Simulation summary

Cu3GeS4 (space group I-42m) by r2SCAN+rVV10 -> rigidity modulus 34 GPa, Young modulus 90 GPa
Y4In2O (space group I4/mmm) by r2SCAN+rVV10 -> bulk elastic modulus 73 GPa
orthorhombic HoPd₆Cu₆ (space group Immm) by r2SCAN -> average volume per atom 14 A^3/atom
tetragonal LiZn₂AlSe₄ (space group I-42m) by r2SCAN -> calculated density 4.37 g/cc, E_compound − E_competing phases 6 meV atom⁻¹, crystal binding energy relative to isolated atoms 3.33 eV atom⁻¹
orthorhombic Zr₃NiAs₂ (space group Pnma), (001) slab, non-spin-polarized by r2SCAN -> work function Φ 4.0 eV
MgMn5O8 (space group I-4m2) by HSE06 (remark: the magnetic order is undecided) -> maximum local magnetic moment 4.04 μB, μ_0M_s 0.38 T, magnetic energy difference ΔE = E_other − E_FM (lowest-energy other order) -58 meV per magnetic atom
orthorhombic Ca₂Zn₅Si (space group Cmcm) by r2SCAN -> calculated density 4.77 g/cc, E_compound − E_competing phases 44 meV atom⁻¹, crystal binding energy relative to isolated atoms 2.35 eV atom⁻¹, electronic DOS g(E_F) 0.52 per eV per atom
orthorhombic KPbVO₄ (space group Pnma) by DD-r2SCANH with spin-orbit coupling -> calculated band-gap energy 5.3 eV